DFT results

At the harmonic transition-state theory on RPBE//rev-vdW-DF2 level, the reaction CHCHC* → CCHC* + H* on Rh(111) precovered with 4.0 I per nm² (1.01 nm² cell) shows a log10 of the forward rate constant in s⁻¹ (200 °C) of 5.0, a log10 of the forward rate constant in s⁻¹ (300 °C) of 6.5, a log10 of the forward rate constant in s⁻¹ (400 °C) of 7.5 and a log10 of the backward rate constant in s⁻¹ (300 °C, per site at unit coverages) of 8.8.
According to harmonic transition-state theory on optB88-vdW//rev-vdW-DF2, SiI3N(CH3)2(ads) → N(CH3)2(ads) + SiI3(ads) on NbSi2(10-12) with Si termination (remark: the same calculation in rev-vdW-DF2 missed its lab check on barriers; only an estimate, as no saddle converged; further bonds break past the saddle) has a log10 of the forward rate constant in s⁻¹ (200 °C) of 12.5, a log10 of the forward rate constant in s⁻¹ (300 °C) of 12.6, a log10 of the forward rate constant in s⁻¹ (400 °C) of 12.7, a log10 of the backward rate constant in s⁻¹ (300 °C, per site at unit coverages) of 1.5 and a log10 of the reaction probability per collision from the gas (300 °C) of 0.0.
According to harmonic transition-state theory on optB88-vdW//rev-vdW-DF2, H2 dissociation (H2* → 2 H*) on Mo(110) with 1.1 preadsorbed C6H6 per nm² (cell cross-section 1.75 nm^2) (remark: the same calculation in rev-vdW-DF2 missed its lab check on clean surfaces' barriers) has a log10 of the forward rate constant in s⁻¹ (200 °C) of 13.0, a log10 of the forward rate constant in s⁻¹ (300 °C) of 13.1, a log10 of the forward rate constant in s⁻¹ (400 °C) of 13.1, a log10 of the backward rate constant in s⁻¹ (300 °C, per site at unit coverages) of 4.7 and a log10 of the reaction probability per collision from the gas (300 °C, if the layer doesn't block it) of 0.0.
At the harmonic transition-state theory on RPBE//rev-vdW-DF2 level, the reaction Ru(C6H6)(chd)* → Ru(chd)* + C6H6* on Ru(0001) (chd: 1,3-cyclohexadiene) (remark: the path may rise further; only an estimate, as no saddle converged; the reactant is unbound in this method, so this means little) shows a log10 of the forward rate constant in s⁻¹ (200 °C) of -0.3, a log10 of the forward rate constant in s⁻¹ (300 °C) of 1.9 and a log10 of the forward rate constant in s⁻¹ (400 °C) of 3.5.
At the harmonic transition-state theory on r2SCAN+rVV10//rev-vdW-DF2 level, the reaction CHC* → C2* + H* on W(110) (remark: the same calculation in rev-vdW-DF2 missed its lab check on barriers) shows a log10 of the forward rate constant in s⁻¹ (200 °C) of 3.5, a log10 of the forward rate constant in s⁻¹ (300 °C) of 5.2, a log10 of the forward rate constant in s⁻¹ (400 °C) of 6.4 and a log10 of the backward rate constant in s⁻¹ (300 °C, per site at unit coverages) of 2.0.
According to harmonic transition-state theory on optB88-vdW//rev-vdW-DF2, the dissociation step CH3C(ad) → CH3(ad) + C(ad) on C49-TiSi2(021) with silicon termination (unit cell with a < c < b) (remark: the same calculation in rev-vdW-DF2 missed its lab check on barriers) has a log10 of the forward rate constant in s⁻¹ (200 °C) of -1.6, a log10 of the forward rate constant in s⁻¹ (300 °C) of 1.0, a log10 of the forward rate constant in s⁻¹ (400 °C) of 2.7 and a log10 of the backward rate constant in s⁻¹ (300 °C, per site at unit coverages) of -2.8.
According to harmonic transition-state theory on rev-vdW-DF2, the bond scission of adsorbed CH3CH(CH)NC(CH3)O that gives CH3CH(C)NC(CH3)O* and H* on cobalt (0001) (remark: this method missed its lab check on barriers) has a log10 of the forward rate constant in s⁻¹ (200 °C) of 9.8, a log10 of the forward rate constant in s⁻¹ (300 °C) of 10.4, a log10 of the forward rate constant in s⁻¹ (400 °C) of 10.8 and a log10 of the backward rate constant in s⁻¹ (300 °C, per site at unit coverages) of 8.6.
According to harmonic transition-state theory on optB88-vdW//rev-vdW-DF2, the reaction IrF2* + H* → IrF* + HF* on Ir(211) precovered with 3.7 N per nm² (cell cross-section 1.09 nm^2) (remark: the same calculation in rev-vdW-DF2 missed its lab check on clean surfaces' barriers; an adsorbed state may be short-lived) has a log10 of the forward rate constant in s⁻¹ (200 °C, per site at unit coverages) of 11.5, a log10 of the forward rate constant in s⁻¹ (300 °C, per site at unit coverages) of 11.7 and a log10 of the forward rate constant in s⁻¹ (400 °C, per site at unit coverages) of 11.9.
At the harmonic transition-state theory on optB88-vdW//rev-vdW-DF2 level, cyclo[C(CHCH2)CHCHCHCH]* → cyclo[C(CHCH)CHCHCHCH]* + H* on Ni(111) (remark: the same calculation in rev-vdW-DF2 missed its lab check on barriers) shows a log10 of the forward rate constant in s⁻¹ (200 °C) of 6.9, a log10 of the forward rate constant in s⁻¹ (300 °C) of 8.0, a log10 of the forward rate constant in s⁻¹ (400 °C) of 8.7 and a log10 of the backward rate constant in s⁻¹ (300 °C, per site at unit coverages) of 7.8.
According to harmonic transition-state theory on rev-vdW-DF2, the reaction SiCl2OC(CH3)(CHC(CH3)(O))* → acac* + SiCl2* on Si-terminated MnP-type RhSi(011) (axes b < a < c) (acac: acetylacetonate) (remark: this method missed its lab check on barriers; the saddle has no imaginary mode on a rigid slab) has a log10 of the forward rate constant in s⁻¹ (200 °C) of 3.9, a log10 of the forward rate constant in s⁻¹ (300 °C) of 5.8, a log10 of the forward rate constant in s⁻¹ (400 °C) of 7.1 and a log10 of the backward rate constant in s⁻¹ (300 °C, per site at unit coverages) of 8.6.
At the harmonic transition-state theory on optB88-vdW//rev-vdW-DF2 level, Mo(NH3)F_ads → MoF_ads + NH3_ads on Mo2N(001) (β phase, Mo/N surface termination) (remark: the same calculation in rev-vdW-DF2 missed its lab check on barriers) shows a log10 of the forward rate constant in s⁻¹ (200 °C) of 9.9, a log10 of the forward rate constant in s⁻¹ (300 °C) of 10.3 and a log10 of the forward rate constant in s⁻¹ (400 °C) of 10.7.
At the harmonic transition-state theory on r2SCAN+rVV10//rev-vdW-DF2 level, the reaction Al(CH3CH(CH2)CH3)2(Me-amd)* → Al(CH3CH(CH2)CH3)2* + Me-amd* on Al-terminated RuAl(100) (Me-amd: N,N'-dimethylacetamidinate) (remark: the same calculation in rev-vdW-DF2 missed its lab check on barriers; no saddle was found on the path) shows a log10 of the forward rate constant in s⁻¹ (200 °C) of 9.6, a log10 of the forward rate constant in s⁻¹ (300 °C) of 10.4, a log10 of the forward rate constant in s⁻¹ (400 °C) of 11.0, a log10 of the backward rate constant in s⁻¹ (300 °C, per site at unit coverages) of 8.5 and a log10 of the reaction probability per collision from the gas (300 °C) of 0.0.
At the harmonic transition-state theory on RPBE//rev-vdW-DF2 level, the reaction NiCp(NO)* → Ni(Cp)* + NO* on Si-terminated NiSi2(111) shows a log10 of the forward rate constant in s⁻¹ (200 °C) of 9.0, a log10 of the forward rate constant in s⁻¹ (300 °C) of 9.8, a log10 of the forward rate constant in s⁻¹ (400 °C) of 10.3 and a log10 of the reaction probability per collision from the gas (300 °C) of -6.2.
According to harmonic transition-state theory on RPBE//rev-vdW-DF2, CH2* + NH* formation from CH2NH* on the (10-11) plane of ε-TaN with a terminating N layer has a log10 of the forward rate constant in s⁻¹ (200 °C) of -0.9, a log10 of the forward rate constant in s⁻¹ (300 °C) of 1.6, a log10 of the forward rate constant in s⁻¹ (400 °C) of 3.4, a log10 of the backward rate constant in s⁻¹ (300 °C, per site at unit coverages) of -6.8 and a log10 of the reaction probability per collision from the gas (300 °C) of 0.0.
At the harmonic transition-state theory on r2SCAN+rVV10//rev-vdW-DF2 level, B–O bond scission of BO* to B* + O* over the Al termination of Al3Ta(110) (remark: the same calculation in rev-vdW-DF2 missed its lab check on barriers) shows a log10 of the forward rate constant in s⁻¹ (200 °C) of -4.2, a log10 of the forward rate constant in s⁻¹ (300 °C) of -1.3, a log10 of the forward rate constant in s⁻¹ (400 °C) of 0.7 and a log10 of the backward rate constant in s⁻¹ (300 °C, per site at unit coverages) of 5.9.
At the harmonic transition-state theory on optB88-vdW//rev-vdW-DF2 level, the dissociation of adsorbed CH3C(CH2)CH2 into adsorbed CH3C(CH)CH2 and H on the Al/Ir-terminated IrAl(110) surface (remark: the same calculation in rev-vdW-DF2 missed its lab check on barriers) shows a log10 of the forward rate constant in s⁻¹ (200 °C) of 6.6, a log10 of the forward rate constant in s⁻¹ (300 °C) of 7.8, a log10 of the forward rate constant in s⁻¹ (400 °C) of 8.6 and a log10 of the backward rate constant in s⁻¹ (300 °C, per site at unit coverages) of 6.9.